Task: estimate the rev-vdW-DF2 result for tetragonal AgClO4Pb4 (P4/n, no. 85) (under biaxial strain of -0.75% in the (001) plane).
Answer: strain normal to the (001) plane 0.380 %

Task: estimate the r²SCAN result for hexagonal AgCs3S (P63/mmc, no. 194).
Answer: lattice constant a 8.563 Å, lattice constant c 8.574 Å, density 3.286 g/cm³ and mean distance to the nearest neighbour 3.478 Å

Q: What does HSE06@PBE give for wurtzite zinc oxide (+1.5% shear, axes [11-20] and [0001])?
A: The theoretical band gap is 2.7 eV.
In experiments on unstrained ZnO (P63mc), the band gap is 3.2 eV (bulk).

Q: What does WC give for tetragonal nickel monosilicide (P4/mmm, no. 123)?
A: The density of states within about 0.4 eV of the Fermi level is 0.329 states/eV per atom.

Q: What does GGA-PBE give for tetragonal NbO4Ti (P-4m2, no. 115) (under 5 GPa)?
A: The lattice constant a is 3.460 Å, the lattice constant c is 5.117 Å, the density is 5.549 g/cm³, the mean distance to the nearest neighbour is 1.964 Å, the shortest distance from O to its first shell of neighbours is 1.962 Å and the longest distance from O to its first shell of neighbours is 1.965 Å.

Task: estimate the GGA-PBEsol result for hexagonal manganese telluride (P63/mmc, no. 194) (under 2 GPa).
Answer: change in volume -5.152 %

Task: estimate the r²SCAN result for trigonal ordered Sn0.125Si0.875C (P3m1, no. 156).
Answer: hole mass (harmonic mean over directions) 0.609 m_e

Q: What does r²SCAN give for low quartz (silica)?
A: The theoretical band gap is 6.5 eV.
Experimentally, it has a band gap of 9.0 eV (quartz, approximate).